[r2SCAN+U] h-lithium manganese borate: bulk modulus divided by modulus of rigidity = 3.13, longitudinal speed of sound = 6.65 km s⁻¹, transverse elastic wave velocity v_t = 3.15 km s⁻¹, v_m = 3.54 km s⁻¹, Debye temperature θ_D = 488 K, κ_L,min = 1.5 W/(m·K)
[DFT-r2SCAN] Pt6Sr2SiP (space group R-3m): principal EFG component V_zz at the Sr site = -3.13 ×10²¹ V/m², EFG asymmetry parameter η at the Sr site = 0.00, modulus of the strontium nuclear quadrupole coupling e²Qq/h = 23.1 MHz, highest Sr NQR frequency = 3.85 MHz, principal EFG component V_zz at the Si site = -4.55 ×10²¹ V/m², EFG asymmetry parameter η at the Si site = 0.00
[r2SCAN+rVV10] C13H9BF2N2O (space group Cc): bulk modulus B_0 = 10 GPa
[r2SCAN+U] NiAgF6 (space group P21/c): electron effective mass along b = 3.0 m₀, m_e* along a = 9.5 m₀
[r2SCAN + SOC] LiCaMnCl5 (space group C2/c): magnetocrystalline anisotropy constant = 0.025 MJ/m³, magnetic anisotropy energy (MAE) = 0.035 meV per magnetic atom
[DFT-r2SCAN] Mn2La2GeSi (space group P4mm): ΔH_f = -0.64 eV atom⁻¹
[DFT-r2SCAN] ideal beta-cristobalite silicon dioxide: energy separation between the two highest valence bands = 0.00 eV
[r2SCAN shifted to the HSE06 gap] BiCaKF6 (space group P-6): direct-transition absorption onset at α = 1 × 10⁴ cm⁻¹ = 7.05 eV, calculated excess of the optical onset over the energy gap = 0.09 eV, direct-transition absorption onset at α = 10 × 10⁴ cm⁻¹ = 7.07 eV, direct absorption coefficient at 589 nm = 0.00 per μm, limiting efficiency of a 0.5-micrometre-thick solar cell based on the direct absorption spectrum = 0.0 %